Computed values

La-substituted m-phase HfO$_{2}$ (P21/c) with a La cation fraction of 6.25% and a compensating O-vacancy fraction of 1.56%, film constrained in plane to the (111) net of the polar phase, biaxially strained by +1%, own lowest-energy orientation, alloy modeled by one Hf$_{30}$La$_{2}$O$_{63}$ SQS by r2SCAN (remark: not checked against measurements) => mean static permittivity (at fixed strain) 19.4, static permittivity normal to the film (at fixed strain, with its long axis at about 55° to the film's normal, its twofold axis at about 55° to the film's normal and the normal within its obtuse angle) 20.7, mean optical permittivity 4.69, lowest principal static permittivity (at fixed strain) 16.7, middle principal static permittivity (at fixed strain) 20.2, highest principal static permittivity (at fixed strain) 21.3
hydroxylated (0001) surface of wurtzite ZnO with 5.6 bridging OH groups per nm², reaction MoO2Cl2 → MoO2Cl* + Cl*, 1.08 nm² surface unit cell, gas-phase pressure of 10 Pa by transition-state theory on ωB97M-V//r2SCAN+rVV10 (remark: r2SCAN+rVV10 missed its lab check on sticking probabilities; a higher saddle may lie on the way; a lower path may exist; other bonds change too; the polar slab has an unscreened field) => log10 of the reverse rate constant in s⁻¹ (250 °C) 10.5
Ir(111), with a quarter layer of O in fcc hollows (2×2), C atom (in C5H5Ru; bonded to H, 2 C and Ru; one of 5 alike) of the adsorbed product of the step RuCp2 → Ru(C5H5)* + C5H5*, coverage 0.98 per nm² by RPBE ΔSCF on r2SCAN+rVV10 geometries (remark: its lab check passed, but had no case like this; the product may have lower forms) => core-level C 1s binding energy (from the Fermi level, calibrated to one measured line) 284.41 eV
the product complex of the gas-phase protolysis Ir(MeCp)(chd) + N2H4 → Ir(NH2NH)(chd) + MeCpH, singlet; MeCpH: 1-methylcyclopentadiene, chd: 1,3-cyclohexadiene by ωB97X-D3(BJ) => entropy at 298 K and 1 bar relative to the separated reactants -186.3 J/(mol K), total Hirshfeld charge on the first reactant's atoms -0.05 e